First-principles data

HSE06 on r²SCAN geometries run on amorphous In-Ga-O with In:Ga = 1:1, O atom (bonded to 2 In and 1 Ga; 3.78 Å from the defect) at an O vacancy (charge +2; the missing O was bonded to 3 In and 1 Ga; nearest metals In at 2.3 Å, Ga at 2.4 Å, In at 2.6 Å, In at 2.8 Å and In at 3.8 Å) (remark: such values missed their lab check; a learned potential made the glass) finished: C_Q (e²qQ/h) of ¹⁷O = 5.54 MHz
HSE06 on r²SCAN geometries run on amorphous Ga-Zn-O with Ga:Zn = 5:1, O atom (bonded to 2 Ga and 1 Zn; 2.88 Å from the defect) at an O vacancy with two H 2.7 and 4.2 Å away (charge +2; as one H on metal and a hydroxyl; the missing O was bonded to 3 Ga; the metals nearest to the vacant site are Ga at 2.0 Å, Ga at 2.1 Å, Ga at 2.4 Å, Ga at 2.8 Å and Ga at 3.4 Å) (remark: such values missed their lab check; a learned potential made the glass; the sign means little, as η is near 1) finished: C_Q (e²qQ/h) of ¹⁷O = -4.72 MHz